First-principles data

BaSr<sub>2</sub>F<sub>6</sub> [P-3m1] by DFT-r2SCAN -> magnetic moment per atom 0.00 μB per atom
Mg<sub>3</sub>SnTe<sub>4</sub> [P-3m1] by DFT-r2SCAN -> magnetic moment per atom 0.00 μB per atom
KBS<sub>2</sub>O<sub>8</sub> [P1] by DFT-r2SCAN -> magnetic moment per atom 0.00 μB per atom
CaNiO<sub>2</sub> [R-3m] by DFT-r2SCAN -> magnetic moment per atom 0.00 μB per atom
BaCO<sub>3</sub> [R3m] by DFT-PBE -> magnetic moment per atom 0.00 μB per atom
Ca<sub>2</sub>Ni<sub>4</sub>GaSi<sub>3</sub> [P4mm] by DFT-r2SCAN -> magnetic moment per atom 0.00 μB per atom
MgTiMo<sub>2</sub>O<sub>6</sub> [Imm2] by DFT-HSE06 -> magnetic moment per atom 0.00 μB per atom
Cs<sub>3</sub>Bi [Cmcm] by DFT-PBE -> magnetic moment per atom 0.00 μB per atom
KAuTe [P6<sub>3</sub>/mmc] by HSE06+D3 -> magnetic moment per atom 0.00 μB per atom
Zn<sub>2</sub>(OH)<sub>4</sub>·3H<sub>2</sub>O [C2] by r2SCAN+rVV10 -> magnetic moment per atom 0.00 μB per atom
BaCu<sub>2</sub>Sn<sub>2</sub> [P4/nmm] by DFT-r2SCAN -> magnetic moment per atom 0.00 μB per atom
TcCl<sub>4</sub> [I4/mmm] by r2SCAN+rVV10 -> magnetic moment per atom 0.60 μB per atom
AgTeI [P4122] by r2SCAN+rVV10 -> magnetic moment per atom 0.00 μB per atom
SiO(SO4) [C2/c] by DFT-HSE06 -> magnetic moment per atom 0.00 μB per atom
SrCaAuN [Cmcm] by DFT-r2SCAN -> magnetic moment per atom 0.00 μB per atom
Ti<sub>2</sub>CN [R-3m] by DFT-r2SCAN -> magnetic moment per atom 0.00 μB per atom
ZnHfF<sub>6</sub> [Fm-3m] by DFT-PBE -> magnetic moment per atom 0.00 μB per atom
NaSrFeIrO<sub>6</sub> [P2<sub>1</sub>] by r2SCAN+U -> magnetic moment per atom 0.00 μB per atom
KNiO<sub>2</sub> [Pmmn] by r2SCAN+U -> magnetic moment per atom 0.00 μB per atom
BeClF [Cmc2<sub>1</sub>] by r2SCANh -> magnetic moment per atom 0.00 μB per atom
CaCdO<sub>2</sub> [P6<sub>3</sub>/mmc] by r2SCANh -> magnetic moment per atom 0.00 μB per atom
Ca<sub>8</sub>NiC [P-3m1] by DFT-r2SCAN -> magnetic moment per atom 0.00 μB per atom
PdReCl<sub>6</sub> [P-31c] by r2SCAN+rVV10 -> magnetic moment per atom 0.00 μB per atom
NaTlFe<sub>2</sub>O<sub>6</sub> [Pmn2<sub>1</sub>] by r2SCAN+U -> magnetic moment per atom 0.80 μB per atom
arsenolite (As4O6) [Fd-3m] by r2SCAN+rVV10 -> magnetic moment per atom 0.00 μB per atom
GeF4 [I-43m] by rev-vdW-DF2 -> magnetic moment per atom 0.00 μB per atom
Hf<sub>2</sub>CCl<sub>2</sub> [P-3m1] by HSE06+D3 -> magnetic moment per atom 0.00 μB per atom
Co7Ir [Fm-3m] by DFT-r2SCAN -> magnetic moment per atom 1.78 μB per atom
Na<sub>4</sub>Bi<sub>2</sub>HgO<sub>8</sub> [P-1] by DFT-r2SCAN -> magnetic moment per atom 0.00 μB per atom
Ba<sub>2</sub>AsF [Fdd2] by r2SCAN+rVV10 -> magnetic moment per atom 0.00 μB per atom
brannerite-type CdV<sub>2</sub>O<sub>6</sub> by r2SCAN+U -> magnetic moment per atom 0.00 μB per atom
CsNi<sub>2</sub>Te<sub>2</sub> [I4/mmm] by DFT-r2SCAN -> magnetic moment per atom 0.00 μB per atom